MgHg2S2Se (P3m1), (11-20) surface, 6.4 Å film / PBE / electron affinity 4.44 eV